InMgSbSn (P4mm), uniaxially strained by -1.5% along [001]
functional: r2SCAN
uniaxial stress (tension positive): -0.474 GPa

Cu$_{2}$GaSc$_{2}$ (P4/mbm), uniaxially strained by +2.4% along [110]
functional: r2SCAN
uniaxial stress (tension positive): 2.422 GPa

CaGe$_{2}$Rh$_{3}$ (P6/mmm), uniaxially strained by -3% along [0001]
functional: HISS
uniaxial stress (tension positive): -6.423 GPa

FeGaMnV (F-43m), uniaxially strained by +1.2% along [111]
functional: r2SCAN
remark: doubtful
uniaxial stress (tension positive): 2.776 GPa

ordered Nb$_{3}$In$_{0.5}$Ga$_{0.5}$ (Pm-3), uniaxially strained by +2.4% along [111]
functional: PBEsol
uniaxial stress (tension positive): 2.159 GPa

FeIr$_{3}$ (Pm-3m), uniaxially strained by +0.8% along [001]
functional: PBEsol
uniaxial stress (tension positive): 2.859 GPa

C$_{24}$H$_{56}$BiI$_{9}$N$_{4}$ (P-1), uniaxially strained by +1.5% along [010]
functional: HSE06
remark: doubtful: the cell may not be fully relaxed
uniaxial stress (tension positive): 0.117 GPa

NpNi2Ge2 (P4/mmm), +1% uniaxial strain along [001]
functional: PBEsol
remark: doubtful
uniaxial stress (tension positive): 1.030 GPa

PSb$_{2}$Te$_{3}$ (Cm), uniaxially strained by +0.5% along [001]
functional: SevenNet-0+D3(BJ) (machine-learned potential)
remark: doubtful: the cells may differ in a second way, such as a distortion that only some of them made, so their differences needn't come from the stated change
uniaxial stress (tension positive): -0.206 GPa

Ga$_{6}$S$_{3}$Se$_{2}$Te (P3m1), uniaxially strained by +1.5% along [1-100]
functional: BEEF-vdW
uniaxial stress (tension positive): 1.103 GPa

Pd2AlSn (P21/c), -2.4% uniaxial strain along [001], other dimensions held
functional: PBEsol
uniaxial stress (tension positive): -4.907 GPa

Ag$_{2}$Cu$_{4}$Pt (Imm2), uniaxially strained by +1.2% along [100]
functional: EAM (force field)
remark: doubtful: it relaxed to a cell whose proportions differ from the given one's by over 8%
uniaxial stress (tension positive): -0.198 GPa

InNZr$_{3}$ (Pm-3m), [001] axis strained by -3%, remaining dimensions unchanged
functional: BEEF-vdW
uniaxial stress (tension positive): -5.108 GPa

tetragonal tungstia (P4/ncc), uniaxially strained by -1.5% along [001]
functional: r2SCAN
uniaxial stress (tension positive): -2.966 GPa

Heusler Co$_{2}$MnSn, [110] axis strained by +3%, remaining dimensions unchanged
functional: r2SCAN
uniaxial stress (tension positive): 8.381 GPa

Ni$_{4}$PtRh$_{5}$ (P3m1), uniaxially strained by -1.2% along [0001]
functional: HSE06
remark: doubtful
uniaxial stress (tension positive): -2.576 GPa

Mn$_{3}$RhTi$_{4}$ (P4/mmm), [110] axis strained by -4.5%, remaining dimensions unchanged
functional: r2SCAN
uniaxial stress (tension positive): -15.34 GPa

CoV (Pm-3m), uniaxially strained by -1.5% along [111]
functional: r2SCAN
uniaxial stress (tension positive): -4.667 GPa

CuGa$_{4}$La$_{2}$Pd$_{3}$ (P-4m2), uniaxially strained by -1.6% along [100]
functional: PBEsol
uniaxial stress (tension positive): -1.354 GPa

Cu$_{3}$In$_{2}$Sb$_{3}$Sn (Cm), uniaxially strained by +3% along [010]
functional: PBEsol
uniaxial stress (tension positive): 0.552 GPa

ilmenite-type CuVO3 (R-3), +4.5% uniaxial strain along [0001]
functional: r2SCAN
uniaxial stress (tension positive): 7.037 GPa

PtSn4-type IrSn$_{4}$, uniaxially strained by -2% along [001]
functional: r2SCAN
uniaxial stress (tension positive): -2.332 GPa

AlAsIn$_{4}$N$_{4}$ (R3m), uniaxially strained by +2.4% along [0001]
functional: r2SCAN
uniaxial stress (tension positive): 4.661 GPa

Bi$_{2}$SbTe$_{3}$ (P-3m1), [0001] axis strained by -4.5%, remaining dimensions unchanged
functional: vdW-DF3-opt1
uniaxial stress (tension positive): -2.960 GPa

B2 CoFe (Pm-3m), [001] axis strained by +1.6%, remaining dimensions unchanged
functional: r2SCAN
uniaxial stress (tension positive): 4.659 GPa

Pd6NiBi (P4/mmm), +2% uniaxial strain along [001], other dimensions held
functional: PBEsol
uniaxial stress (tension positive): 3.613 GPa

Al$_{3}$GaLa$_{2}$Pd$_{4}$ (P-4m2), uniaxially strained by -3.6% along [001]
functional: r2SCAN
uniaxial stress (tension positive): -2.319 GPa

LaGa6Al (P4/mmm), +3% uniaxial strain along [110], other dimensions held
functional: r2SCAN
uniaxial stress (tension positive): 2.362 GPa

CoGeMnRh (F-43m), uniaxially strained by +1% along [111]
functional: r2SCAN
uniaxial stress (tension positive): 2.618 GPa

FePt2Ga (I4/mmm), +1% uniaxial strain along [001]
functional: PBEsol
uniaxial stress (tension positive): 1.722 GPa

MnS$_{4}$Y$_{2}$ (Fd-3m), uniaxially strained by +3% along [001]
functional: LDA
uniaxial stress (tension positive): 1.925 GPa

LaCuGa3 (I4mm), -1% uniaxial strain along [110]
functional: PBEsol
remark: doubtful
uniaxial stress (tension positive): -1.292 GPa